Computed values

Task: estimate the r2SCAN+rVV10 shifted to the HSE06 gap result for C6H14F4HfN2O2 (space group C2/c).
Answer: long-wavelength refractive index 1.57, electronic part of the relative permittivity (εel) 2.46, n at 589 nm 1.58, Δn(λ → ∞) 0.066, birefringence at a wavelength of 589 nm 0.075 and Abbe no. 51

Task: estimate the r2SCAN+rVV10 shifted to the HSE06 gap result for C8H8FNO (space group Cc).
Answer: long-wavelength refractive index 1.72, electronic part of the relative permittivity (εel) 2.96, n at 589 nm 1.77, Δn(λ → ∞) 0.126, birefringence at a wavelength of 589 nm 0.129 and Abbe no. 21

Q: What does r2SCAN shifted to the HSE06 gap+SOC give for AgBi5Te8 (space group F-43m)?
A: The long-wavelength refractive index is 4.38, the electronic part of the relative permittivity (εel) is 19.1, the n at 589 nm is 4.39, the photon energy hν at the 1 per micron onset of direct absorption is 0.84 eV, the calculated blueshift of the absorption onset from the bandgap is 0.16 eV and the photon energy hν at the 10 per micron onset of direct absorption is 1.15 eV.

Task: estimate the r2SCAN+U shifted to the HSE06 gap result for MnRhGeO6 (space group P4_2nm).
Answer: long-wavelength refractive index 3.01, electronic part of the relative permittivity (εel) 9.06, n at 589 nm 2.12, Δn(λ → ∞) 0.236, birefringence at a wavelength of 589 nm 0.759 and photon energy hν at the 1 per micron onset of direct absorption 1.50 eV

Task: estimate the r2SCAN+rVV10 shifted to the HSE06 gap result for Cs5CuPoO2 (space group P4/mmm).
Answer: long-wavelength refractive index 1.92, electronic part of the relative permittivity (εel) 3.67, n at 589 nm 2.01, Δn(λ → ∞) 0.036, birefringence at a wavelength of 589 nm 0.064 and photon energy hν at the 1 per micron onset of direct absorption 3.18 eV

Task: estimate the r2SCAN shifted to the HSE06 gap result for K2NaAgF6 (space group Fm-3m).
Answer: long-wavelength refractive index 1.59, electronic part of the relative permittivity (εel) 2.51, n at 589 nm 1.64, Abbe no. 12, photon energy hν at the 1 per micron onset of direct absorption 2.94 eV and calculated blueshift of the absorption onset from the bandgap 0.08 eV

Task: estimate the r2SCAN shifted to the HSE06 gap result for monoclinic K3Fe(CN)6 (space group P21/c).
Answer: long-wavelength refractive index 1.60, electronic part of the relative permittivity (εel) 2.57, n at 589 nm 1.63, Δn(λ → ∞) 0.014, birefringence at a wavelength of 589 nm 0.013 and Abbe no. 38
Measurements on it find a refractive index of 1.5689 (monoclinic, anisotropic crystal).

Q: What does r2SCAN shifted to the HSE06 gap give for RbIrF6 (rubidium hexafluoroiridate(V)) (space group P-1)?
A: The long-wavelength refractive index is 1.66, the electronic part of the relative permittivity (εel) is 2.76, the Δn(λ → ∞) is 0.042, the birefringence at a wavelength of 589 nm is 1.087, the photon energy hν at the 1 per micron onset of direct absorption is 2.01 eV and the calculated blueshift of the absorption onset from the bandgap is 0.03 eV.

Task: estimate the r2SCAN+U+rVV10 shifted to the HSE06 gap result for Fe2RuI8 (space group C2/m).
Answer: long-wavelength refractive index 2.53, electronic part of the relative permittivity (εel) 6.41, n at 589 nm 2.84, Δn(λ → ∞) 0.498, birefringence at a wavelength of 589 nm 1.608 and photon energy hν at the 1 per micron onset of direct absorption 1.67 eV

Task: estimate the r2SCAN+U+rVV10 shifted to the HSE06 gap result for WP5O15 (space group P2_1/m).
Answer: long-wavelength refractive index 1.69, electronic part of the relative permittivity (εel) 2.87, n at 589 nm 1.73, Δn(λ → ∞) 0.140, birefringence at a wavelength of 589 nm 0.181 and photon energy hν at the 1 per micron onset of direct absorption 2.88 eV

Task: estimate the r2SCAN+rVV10 shifted to the HSE06 gap result for CsK3ZnBi2 (space group P6_3/mmc).
Answer: long-wavelength refractive index 2.64, electronic part of the relative permittivity (εel) 6.95, n at 589 nm 3.35, Δn(λ → ∞) 0.689, birefringence at a wavelength of 589 nm 1.350 and photon energy hν at the 1 per micron onset of direct absorption 1.60 eV

Task: estimate the r2SCAN+rVV10 shifted to the HSE06 gap result for C34H28N4 (space group C2/m).
Answer: long-wavelength refractive index 1.89, electronic part of the relative permittivity (εel) 3.56, n at 589 nm 2.00, Δn(λ → ∞) 0.631, birefringence at a wavelength of 589 nm 0.795 and photon energy hν at the 1 per micron onset of direct absorption 1.64 eV